Computed values

With SevenNet-0 (machine-learned potential), we obtain for Mg3NbIr4 (No. 123) an elastic modulus C44 of 51.95 GPa, a νH of 0.402, a longitudinal wave speed cL in a polycrystal of 4.218 km s⁻¹, a polycrystalline transverse sound velocity of 1.709 km s⁻¹ and a θD from elastic constants of 229.6 K. Calculations on VNi2Si2 (No. 139) with PBEsol yield an elastic modulus C44 of 64.53 GPa and a largest on-site spin moment of 0.761 Bohr magnetons. Calculations on TiAgAl6 (No. 123) with PET-OMAD-S (machine-learned potential) (remark: doubtful: the cell is unstable against strain in DFT) yield an elastic modulus C44 of 4.89 GPa and a νH of 0.385. Calculations on rock-salt silver(I) chloride (No. 225) with PBEsol yield an elastic modulus C44 of 4.59 GPa, a νH of 0.435, a longitudinal wave speed cL in a polycrystal of 3.376 km s⁻¹, a polycrystalline transverse sound velocity of 1.148 km s⁻¹ and a θD from elastic constants of 142.7 K. When it is measured, the C44 is 6.22 GPa (cubic, single crystal, 298 K), the Poisson's ratio is 0.4 (face centered cubic), the longitudinal speed of sound is 3.114 km/s (rock salt, 295 K, Hill average of single-crystal elastic constants, ultrasonic pulse), the transverse speed of sound is 1.194 km/s (rock salt, 293 K, Hill average of single-crystal constants, ultrasonic pulse) and the Debye temperature is 180 K (calorimetric, fit at T near theta/2). With PET-OMat-S (machine-learned potential), we obtain for Ca2SnTe3 (No. 164) an elastic modulus C44 of 31.49 GPa, a νH of 0.244, a longitudinal wave speed cL in a polycrystal of 3.743 km s⁻¹, a polycrystalline transverse sound velocity of 2.177 km s⁻¹ and a θD from elastic constants of 223.9 K. With PET-OMat-S (machine-learned potential), we obtain for BaIn5 (No. 191) an elastic modulus C44 of 9.29 GPa and a νH of 0.395. With PBEsol, we obtain for Rb2CaBr2I2 (No. 139) an elastic modulus C44 of 3.21 GPa, a maximum zone-centre vibrational frequency of the computational cell of 228.1 cm⁻¹, a νH of 0.308, a longitudinal wave speed cL in a polycrystal of 2.562 km s⁻¹, a polycrystalline transverse sound velocity of 1.349 km s⁻¹ and a θD from elastic constants of 130.5 K. With Stillinger-Weber (force field), we obtain for Cd3Zn2SeTe4 (R3m) an elastic modulus C44 of 18.60 GPa, a νH of 0.306, a longitudinal wave speed cL in a polycrystal of 3.672 km s⁻¹, a polycrystalline transverse sound velocity of 1.942 km s⁻¹ and a θD from elastic constants of 207.2 K. With SevenNet-l3i5 (machine-learned potential), we obtain for Ba2Sc2P2C (No. 139) (remark: doubtful: it relaxed to a cell whose proportions differ from the given one's by over 8%) an elastic modulus C44 of 35.81 GPa, a νH of 0.212, a longitudinal wave speed cL in a polycrystal of 4.750 km s⁻¹, a polycrystalline transverse sound velocity of 2.873 km s⁻¹ and a θD from elastic constants of 316.2 K. Calculations on MgAg2GeS4 (No. 82) with PET-MAD-S 1.6 (machine-learned potential) yield an elastic modulus C44 of 19.47 GPa, a νH of 0.374, a longitudinal wave speed cL in a polycrystal of 4.272 km s⁻¹, a polycrystalline transverse sound velocity of 1.916 km s⁻¹ and a θD from elastic constants of 228.3 K. Calculations on Y3PtZn2 (No. 164) with PET-OMat-S (machine-learned potential) yield an elastic modulus C44 of 27.01 GPa, a νH of 0.327, a longitudinal wave speed cL in a polycrystal of 3.926 km s⁻¹, a polycrystalline transverse sound velocity of 1.990 km s⁻¹ and a θD from elastic constants of 236.3 K. With PET-OMat-S (machine-learned potential), we obtain for Sc6RuP2 (No. 189) an elastic modulus C44 of 57.85 GPa, a νH of 0.331, a longitudinal wave speed cL in a polycrystal of 5.633 km s⁻¹, a polycrystalline transverse sound velocity of 2.830 km s⁻¹ and a θD from elastic constants of 352.4 K. With PET-MAD-S 1.6+D3(BJ) (machine-learned potential), we obtain for LiGeP (No. 156) an elastic modulus C44 of 14.38 GPa, a νH of 0.266, a longitudinal wave speed cL in a polycrystal of 4.946 km s⁻¹, a polycrystalline transverse sound velocity of 2.793 km s⁻¹ and a θD from elastic constants of 350.6 K. Calculations on CaInAlCl6 (No. 149) with PBEsol yield an elastic modulus C44 of 7.88 GPa, a maximum zone-centre vibrational frequency of the computational cell of 341.0 cm⁻¹, a νH of 0.345, a longitudinal wave speed cL in a polycrystal of 3.351 km s⁻¹, a polycrystalline transverse sound velocity of 1.629 km s⁻¹ and a θD from elastic constants of 178.7 K. With PBEsol, we obtain for PbAg2Se2 (I4/mmm) an elastic modulus C44 of 14.01 GPa, a median optical transition energy E_med of 1.867 eV, a νH of 0.360, a longitudinal wave speed cL in a polycrystal of 3.325 km s⁻¹, a polycrystalline transverse sound velocity of 1.555 km s⁻¹ and a θD from elastic constants of 185.4 K. With PET-MAD-S 1.6 (machine-learned potential), we obtain for NaLiGeF6 (No. 149) an elastic modulus C44 of 22.79 GPa, a νH of 0.252, a longitudinal wave speed cL in a polycrystal of 4.548 km s⁻¹, a polycrystalline transverse sound velocity of 2.619 km s⁻¹ and a θD from elastic constants of 380.2 K.